DFT results

r²SCAN with HSE06 band edges + a hydrogenic model with r²SCAN's band mass run on ZnInGaO₄ in R3m, hafnium on the gallium site (HfGa), growth conditions chosen to minimise the dopant's formation energy, chemical potentials of -5.26 eV (Hf) and -0.8 eV (Ga) referenced to the elements (remark: not checked against measurements) finished: energy of formation for net charge 0 with the electron chemical potential at the VBM = 1.07 eV
HSE06-D3//r²SCAN+rVV10 run on α-cristobalite SiO₂(101) (4.9 single silanols per nm²) with adsorbed CF₃, coverage 0.61 per nm², reacted: split into CHOF2 (with OH from the surface, unbound) and F (on Si), 1 C-F bond opened (remark: the same calculation in r2SCAN+rVV10 missed its lab check; other products may be lower) finished: reactive chemisorption energy, gas-phase reference (negative = exothermic) = -1.09 eV